First-principles data

Formula & Space group & System & Method & Remark & Result \\
\hline
Nb$_{4}$RhPt$_{3}$ & P4/mmm, #123 & (1 1 0) facet, slab thickness = 5.9 Å & DFT-PBEsol & - & electronic density of states near the Fermi level (within about 0.2 eV) 0.815 states/eV per atom \\
TaFeRhZn & F-43m & (110) surface, 6.4 Å film & DFT-PBEsol & doubtful & electronic density of states near the Fermi level (within about 0.2 eV) 0.886 states/eV per atom; spin polarization near the Fermi level -17.63 %; maximum atom-resolved spin moment 1.765 μB \\
cobalt digermanide & - & (100) surface slab, t ≈ 7 Å, outermost Co atoms replaced with Pt & HISS+SOC & - & electronic density of states near the Fermi level (within about 0.2 eV) 0.340 states/eV per atom \\
YRhPdZn & F-43m & (110) surface, 6.8 Å film & DFT-r2SCAN & doubtful & electronic density of states near the Fermi level (within about 0.2 eV) 0.480 states/eV per atom \\
YGe & Pnma, #62 & (1 0 0) facet, slab thickness = 7.9 Å & DFT (LDA) & - & electronic density of states near the Fermi level (within about 0.2 eV) 0.737 states/eV per atom \\
IrRhNi$_{2}$Al$_{4}$ & R$\bar{3}$m, #166 & (11$\bar{2}$0) facet, slab thickness = 6.2 Å & DFT-HSE06 & - & electronic density of states near the Fermi level (within about 0.2 eV) 0.342 states/eV per atom \\
Sc4RhInGa2 & R-3m & (11-20) surface, 11.8 Å film & DFT-HSE06 & - & electronic density of states near the Fermi level (within about 0.2 eV) 0.379 states/eV per atom \\
Sc$_{4}$Pd$_{5}$Ag & P4/mmm, #123 & (1 1 0) facet, slab thickness = 7.0 Å & rev-vdW-DF2 & - & electronic density of states near the Fermi level (within about 0.2 eV) 0.635 states/eV per atom \\
Sc$_{5}$Pd$_{4}$Al & P4/mmm, #123 & (1 0 1) facet, slab thickness = 9.7 Å & r2SCAN+SOC & - & electronic density of states near the Fermi level (within about 0.2 eV) 0.727 states/eV per atom \\
AlB2-type gadolinium diboride & - & - & DFT-r2SCAN & - & electronic density of states near the Fermi level (within about 0.2 eV) 0.387 states/eV per atom; Fermi velocity averaged over the Fermi surface 5.098 10⁵ m/s; spin polarization near the Fermi level -36.42 %; maximum atom-resolved spin moment 6.917 μB \\
Pd$_{13}$Ni$_{2}$ & P$\bar{1}$, #2 & (1 0 0) facet, slab thickness = 9.3 Å & v2-sregTM & - & electronic density of states near the Fermi level (within about 0.2 eV) 1.275 states/eV per atom; spin polarization near the Fermi level -44.98 %; maximum atom-resolved spin moment 1.152 μB \\
HfAlC2 & P4/mmm & (110) surface, 9.0 Å film & r2SCAN+SOC & doubtful & electronic density of states near the Fermi level (within about 0.2 eV) 0.548 states/eV per atom \\
Ta$_{2}$NiGe & P2$_{1}$/m, #11 & (0 1 0) facet, slab thickness = 5.4 Å & DFT-PBEsol & - & electronic density of states near the Fermi level (within about 0.2 eV) 0.620 states/eV per atom \\
Y$_{3}$Sb$_{2}$Te & - & (10$\bar{1}$0) surface slab, ≈11-Å-thick layer, film plane {211} in the underlying cubic frame, outermost Y exchanged for Sc & DFT-r2SCAN & - & electronic density of states near the Fermi level (within about 0.2 eV) 0.808 states/eV per atom \\
fcc Ir & Fm-3m & - & DFT-PBEsol & - & electronic density of states near the Fermi level (within about 0.2 eV) 0.897 states/eV per atom; Fermi velocity averaged over the Fermi surface 8.010 10⁵ m/s \\
Co4Ni5 & I4/mmm & (100) surface, 11.0 Å film & SOGGA & - & electronic density of states near the Fermi level (within about 0.2 eV) 1.224 states/eV per atom; spin polarization near the Fermi level -72.29 %; maximum atom-resolved spin moment 1.904 μB \\